r2SCAN+rVV10 run on Ba6Bi2SbI3 [C2/m] finished: formation enthalpy = -1.61 eV per atom
r2SCAN run on KZn13 [Fm-3c] finished: formation enthalpy = -0.10 eV per atom
r2SCAN run on PdGa3 [Cmcm] finished: formation enthalpy = -0.32 eV per atom
r2SCAN+rVV10 run on LaY4Se6 [Cmcm] finished: formation enthalpy = -2.18 eV per atom
r2SCAN+U run on LiWF5 [C2/c] finished: formation enthalpy = -2.85 eV per atom
r2SCAN run on Ba6RhAu [P-31c] finished: formation enthalpy = -0.33 eV per atom
r2SCAN run on LaRhIrP2 [P4/nmm] finished: formation enthalpy = -1.21 eV per atom
r2SCAN run on PbYb2AlF9 [P-1] finished: formation enthalpy = -3.68 eV per atom
r2SCAN run on NiCu2Au [P4/mmm] finished: formation enthalpy = 0.04 eV per atom
r2SCAN+rVV10 run on Sn3Se2S [Immm] finished: formation enthalpy = -0.43 eV per atom
r2SCAN+rVV10 run on Tl2Y2TiS6 [C2/m] finished: formation enthalpy = -1.63 eV per atom
r2SCAN+rVV10 run on C10H24Mn2O14 [P-1] finished: formation enthalpy = -0.87 eV per atom
r2SCAN run on MgNi3Ga2 [P6/mmm] finished: formation enthalpy = -0.32 eV per atom
r2SCAN run on NbNi9Ga2 [P4/mmm] finished: formation enthalpy = -0.30 eV per atom
r2SCAN+rVV10 run on KGdNb6Cl18 [R3] finished: formation enthalpy = -1.85 eV per atom
r2SCAN run on BaPtZn2 [R-3m] finished: formation enthalpy = -0.59 eV per atom
r2SCAN run on Y2Ru3 [Cmce] finished: formation enthalpy = -0.26 eV per atom
r2SCAN+U run on NaCuPdF6 [P42nm] finished: formation enthalpy = -1.95 eV per atom
r2SCAN+rVV10 run on Ce2Th2Te7 [Cm] finished: formation enthalpy = -1.55 eV per atom
r2SCAN+rVV10 run on LuCoI [P-3m1] finished: formation enthalpy = -0.82 eV per atom
r2SCAN+rVV10 run on NaBaInTe3 [P21/m] finished: formation enthalpy = -1.15 eV per atom
r2SCAN run on Rb2Pt3PuO12 [R-3m] finished: formation enthalpy = -1.22 eV per atom
r2SCAN+rVV10 run on W2TeSe3 [P-6m2] finished: formation enthalpy = -0.46 eV per atom
r2SCAN run on ScAuGa [P-6m2] finished: formation enthalpy = -0.80 eV per atom